Simulation summary

1. TiSi₂(010) (Cmcm) on tetragonal FeNi(001): r²SCAN+rVV10 ideal work of separation (W_sep) 5.21 J/m², shortest film–substrate distance 2.41 Å, contact potential difference Φ(film) − Φ(substrate) -0.575 eV
2. AlInO₃/GaN insulator-semiconductor interface: dielectric-dependent PBE0 (remark: a learned potential made the glass) calculated insulator bandgap Eg 4.25 eV